Simulation summary

| formula | space group | functional | result | lab value |
|---|---|---|---|---|
| AlGaTe2 | Cm | r2SCAN+rVV10 | calculated density 4.71 g/cm3; E_coh 3.38 eV atom⁻¹ | - |
| As3Cs3In2Pd | P-62m | r2SCAN+rVV10 | calculated density 5.28 g/cm3; E_coh 2.87 eV atom⁻¹; electronic DOS g(EF) 0.044 per eV per atom | - |
| Nb8Sc3Ti5 | Pm-3m | r2SCAN | calculated density 6.26 g/cm3; energy relative to competing phases 207 meV per atom; E_coh 5.23 eV atom⁻¹; electronic DOS g(EF) 1.48 per eV per atom | - |
| CoPV | Pnma | r2SCAN | calculated density 6.85 g/cm3; energy relative to competing phases -151 meV per atom; E_coh 5.10 eV atom⁻¹; electronic DOS g(EF) 0.07 per eV per atom | - |
| BPS6Sc2 | R3 | r2SCAN+rVV10 | calculated density 2.69 g/cm3; E_coh 4.97 eV atom⁻¹ | - |
| NiCoF4 | I41md | r2SCAN+U | calculated density 4.69 g/cm3; energy relative to competing phases 0 meV per atom | - |
| LiC3I | P3 | r2SCAN+rVV10 | calculated density 3.31 g/cm3; energy relative to competing phases 39 meV per atom; E_coh 5.75 eV atom⁻¹ | - |
| CuF6Ga | R-3 | r2SCAN | calculated density 4.62 g/cm3; energy relative to competing phases 21 meV per atom; E_coh 3.76 eV atom⁻¹ | - |
| O6Rb2ReSc | P-31c | r2SCAN | calculated density 5.10 g/cm3; energy relative to competing phases 121 meV per atom; E_coh 5.36 eV atom⁻¹ | - |
| CsRuCu3As2 | Pnma | r2SCAN+rVV10 | calculated density 6.96 g/cm3; energy relative to competing phases 104 meV per atom; E_coh 3.91 eV atom⁻¹; electronic DOS g(EF) 0.32 per eV per atom | - |
| K2NiF4-type distrontium ruthenate | - | PBE | calculated density 5.83 g/cm3; energy relative to competing phases -6 meV per atom; E_coh 5.30 eV atom⁻¹; electronic DOS g(EF) 0.47 per eV per atom | density 5.911 g/cm³ (K2NiF4 type) |
| BiILu4O4 | Cmmm | optB86b-vdW | calculated density 9.85 g/cm3; energy relative to competing phases 21 meV per atom | - |
| Cr2MnSe4 | Fd-3m | HSE06 | calculated density 5.17 g/cm3 | - |
| MgN2W | P63/mmc | PBE | calculated density 9.94 g/cm3; energy relative to competing phases -295 meV per atom; E_coh 6.00 eV atom⁻¹ | - |
| CsGaS2-mC16 | C2/c | vdW-DF3-opt2 | calculated density 3.69 g/cm3; energy relative to competing phases -46 meV per atom | - |
| manganese tetrafluoride | Fdd2 | r2SCAN+rVV10 | calculated density 3.94 g/cm3; energy relative to competing phases -119 meV per atom; E_coh 4.01 eV atom⁻¹ | - |
| LaNi3P2 | P6/mmm | r2SCAN | calculated density 7.20 g/cm3; energy relative to competing phases 242 meV per atom; E_coh 4.84 eV atom⁻¹; electronic DOS g(EF) 0.60 per eV per atom | - |
| O4RhSb | P2/c | r2SCAN | calculated density 7.25 g/cm3; energy relative to competing phases 37 meV per atom; E_coh 4.49 eV atom⁻¹ | - |
| AlNZr3 | Cmcm | r2SCAN | calculated density 5.97 g/cm3; energy relative to competing phases -46 meV per atom; E_coh 6.19 eV atom⁻¹; electronic DOS g(EF) 0.51 per eV per atom | - |
| BiNaS4Sn | Pnma | r2SCAN | calculated density 4.74 g/cm3; energy relative to competing phases 41 meV per atom; E_coh 3.31 eV atom⁻¹ | - |
| Cl6Cs2LuNa double perovskite | Fm-3m | PBE | calculated density 3.54 g/cm3; energy relative to competing phases -19 meV per atom; E_coh 3.70 eV atom⁻¹ | - |
| sodium thioarsenite | R3c | PBE | calculated density 2.39 g/cm3; energy relative to competing phases 15 meV per atom; E_coh 3.05 eV atom⁻¹ | Na3AsS3 (P213): density 2.47 g/cm³ |
| NiAcO3 | Pm-3m | r2SCAN | calculated density 9.40 g/cm3; energy relative to competing phases -132 meV per atom; E_coh 5.82 eV atom⁻¹; electronic DOS g(EF) 0.11 per eV per atom | - |
| H2Hf2IrNi | P-1 | r2SCAN | calculated density 13.94 g/cm3; energy relative to competing phases 63 meV per atom; E_coh 5.47 eV atom⁻¹; electronic DOS g(EF) 0.33 per eV per atom | - |
| LaPt3B2 | P6/mmm | r2SCAN | calculated density 14.05 g/cm3; energy relative to competing phases 267 meV per atom; E_coh 6.15 eV atom⁻¹; electronic DOS g(EF) 0.48 per eV per atom | - |
| CdHgLa | P63/mmc | r2SCAN+rVV10 | calculated density 9.62 g/cm3; energy relative to competing phases -13 meV per atom; E_coh 2.63 eV atom⁻¹; electronic DOS g(EF) 0.68 per eV per atom | - |
| rhombohedral cesium germanium chloride | - | r2SCAN | calculated density 3.17 g/cm3; energy relative to competing phases -24 meV per atom; E_coh 3.21 eV atom⁻¹ | CsGeCl3 (hexagonal): density 3.15 g/cm³ (298 K) |
| Li2Mg3Pb2 | Ibam | r2SCAN | calculated density 5.15 g/cm3; energy relative to competing phases 12 meV per atom; E_coh 2.25 eV atom⁻¹; electronic DOS g(EF) 0.094 per eV per atom | - |
| Os2PtReTi4 | I4/mmm | PBE | calculated density 13.10 g/cm3; energy relative to competing phases 23 meV per atom; E_coh 7.09 eV atom⁻¹; electronic DOS g(EF) 0.46 per eV per atom | - |
| RbTeTl | P4/nmm | r2SCAN+rVV10 | calculated density 5.70 g/cm3; E_coh 2.65 eV atom⁻¹ | - |
| thallium hafnium chloride | Fm-3m | r2SCAN+rVV10 | calculated density 5.49 g/cm3; energy relative to competing phases -91 meV per atom; E_coh 3.98 eV atom⁻¹ | density 5.25 g/cm³ |
| Li2OsSi3 | P63/mmc | r2SCAN | calculated density 5.60 g/cm3; energy relative to competing phases 79 meV per atom; E_coh 4.51 eV atom⁻¹; electronic DOS g(EF) 0.50 per eV per atom | - |